Calculated properties

Calculations on Sn2Ge2SeS2Te in #6 with rev-vdW-DF2 yield a mean separation ⟨d⟩ between selenium and its 3 closest neighbors of 2.685 angstrom and a mean separation ⟨d⟩ between sulfur and its 3 closest neighbors of 2.579 angstrom. With PBE, we obtain for Ru3Cu in #187 a volume of 13.5 Å^3/atom.